First-principles data

| Compound | Symmetry | System | Theory | Remark | Result |
|---|---|---|---|---|---|
| NaLaPI | P4/mmm, no. 123 | - | PBE+D3 | - | atomic volume 29.4 A^3/atom |
| SnGe | Pmna | +1% biaxial strain in the (001) plane | WC | - | atomic volume 29.4 A^3/atom |
| CrTiCN | Cm, no. 8 | +3.6% [010] uniaxial strain | GGA-PBE | - | atomic volume 9.5 A^3/atom |
| Ti3Ni2Al4 | C222 | - | SevenNet-l3i5 (machine-learned potential) | - | atomic volume 15.2 A^3/atom |
| CdHgTe2 | P3m1 | - | LDA | without LO-TO splitting | top zone-centre optical mode 158 cm⁻¹ |
| zinc-blende SiGe | - | - | GFN1-xTB (tight binding) | - | energy relative to the R3m phase 12.66 meV atom⁻¹ |
| Pt3Cd3SnSb | Pmm2, no. 25 | - | GGA-PBE | - | atomic volume 21.8 A^3/atom |
| NaH4BO4 | P21/c, no. 14 | at 1 GPa | PBE+D3(BJ) | - | electron effective mass 0.54 m₀ |